DFT results

NbWMo2S8 (space group Pmm2), V substituting for Mo (site 1 of 2), 1 in 4 by rev-vdW-DF2 → lattice parameter a 3.210 Å, b-axis lattice constant 12.16 Å, lattice parameter c 5.555 Å, avg. dopant–NN distance (6 neighbors) 2.372 Å, relative change in volume per atom -0.371 %
Ca₃Hg₂ intermetallic, (100) film, around 8 angstroms thick, outermost mercury swapped out for thallium by PBE+D4 → average DOS within approximately ±0.2 eV of the Fermi level 1.018 states/eV per atom